Calculated properties

Within r2SCAN, CrMoAs2 (Pmc2_1, orthorhombic) is found to have a lattice constant a of 3.309 Å, a lattice constant b of 6.240 Å, a lattice constant c of 5.844 Å, a density of 8.197 g/cm³, a mean distance to the nearest neighbour of 2.450 Å and a shortest distance between two atoms of 2.412 Å.

Within PET-OMat-S (machine-learned potential), Ag substituting for Pd (next to 8 Pd and 4 Ti) in ScTiPd6 (P4/mmm) (1 in 24) is found to have a substitution energy of 0.70 eV.

Within PBEsol, Ti2Fe3Pt4 (C2/m, monoclinic) is found to have a longitudinal speed of sound in a polycrystal of 4.955 km/s, a transverse speed of sound in a polycrystal of 2.590 km/s and an elastic Debye temperature of 359.6 K.

Within LDA, Ta3Te2Se4 (Cm, monoclinic) (remark: doubtful: it includes the strain energy of another functional's geometry) is found to have an energy of mixing from TaTe2 and TaSe2 in the C2/m structure of 2.753 meV/atom.

A freestanding sheet of InGeTe3 (R-3, rhombohedral) (layer number N = 1) was studied in HSE06+D3, where its calculated smallest direct gap equals 1.662 eV and its hole mass (harmonic mean over directions) equals 0.267 m_e.

A Mg(i)⁰ center in RbMg4Bi3 (P4/mmm, tetragonal) (vs. pure elements, 32 atoms/cell) was studied in r2SCAN (remark: doubtful), where its defect formation energy equals 1.44 eV.

Within HSE06, a (11-20)-oriented NiBiTe surface (P3m1, trigonal) (thickness t = 8.0 Å) is found to have a calculated band gap of 0.00 eV.

Within r²SCAN+SOC, a Nb(W) center (site 1 of 2) in W4MoC5 (P-6m2, hexagonal) (1/16 substitution) (remark: doubtful: it includes the strain energy of another functional's geometry) is found to have a substitution energy of -0.09 eV.